Calculated properties

Formula	Symmetry	System	Functional	min. E_g^dir (G0W0, r2SCAN start) [eV]	G₀W₀/r²SCAN gap difference E_g(direct) − E_g(fundamental) [eV]
tetragonal SiS₂	-	start: r²SCAN	G0W0 from r2SCAN	4.79	0.12
tetragonal BaCsP	P4/nmm	-	G0W0 from r2SCAN	2.03	0.00
hexagonal CsBrCl₂	P6₃/mmc	start: r²SCAN	G0W0 from r2SCAN	5.01	0.00
triclinic Al₅ZnMg₅CsTe₁₄	P1	start: r²SCAN	G0W0 from r2SCAN	3.59	0.00
cubic Tl₂GeCl₆	Fm-3m	start: r²SCAN	G0W0 from r2SCAN	4.16	0.18